DFT results

## α-cristobalite SiO2(101) with 4.9 single silanols per nm², surface O atom (bonded to H and Si, and to Al of the adsorbate; 0.1 Å below the adsorbate-free surface's top heavy atom) beside the adsorbed product of the step O-AlMe2* + NH3 → O-AlMe(NH2)* + CH4 (earlier: AlMe3 monomer binds at O-H and loses Me as CH4), coverage 0.61 per nm²
PBEsol ΔSCF on r2SCAN+rVV10 geometries results
remark: its lab check passed, but had no case like this; the product may have lower forms
O 1s BE (vs. E_vac of the adsorbate-free surface, one-point calibration to experiment): 539.97 eV
XPS chemical shift of O 1s from the substrate component: 2.03 eV